Computed values

rVV10 run on In3Ga5Se4S4 (space group No. 6), two-dimensional crystal, layer number N = 1 finished: calculated band gap = 1.48 eV
HSE06 run on YGaI4 (space group C2/m), sheet, 2 layers finished: calculated band gap = 1.99 eV
HSE06 run on CaAg2GaS4(1 0 0) slab (space group No. 121), 13.6 Å thick layer finished: calculated band gap = 0.00 eV
r2SCAN run on Cs2WO2F4 (space group C2/m), (010) surface, 6.1 Å film finished: calculated band gap = 3.11 eV
BEEF-vdW run on SrPdNiGa5 (space group Imm2), (010) surface, 10.7 Å film finished: calculated band gap = 0.00 eV
PBEsol+DMFT run on TiNb2B2 (space group No. 127) finished: calculated band gap = 0.00 eV
HSE06 run on RbY2TlS4(11-20) slab (space group No. 187), 10.0 Å thick layer finished: calculated band gap = 2.95 eV
TPSS run on BeOsSi(1 0 0) slab (space group No. 107), 8.9 Å thick layer finished: calculated band gap = 0.00 eV
HSE06 run on RaSr2F6(1 0 0) slab (space group No. 139), 8.4 Å thick layer finished: calculated band gap = 7.05 eV
rev-vdW-DF2 run on Hf4SnS10 (space group No. 12), two-dimensional crystal, layer count 2 finished: calculated band gap = 0.91 eV
HISS run on Fr2NbBr6(1 1 0) slab (space group No. 225), 15.2 Å thick layer finished: calculated band gap = 0.00 eV
WC run on BaIr(11-20) slab (space group No. 194), 10.5 Å thick layer finished: calculated band gap = 0.00 eV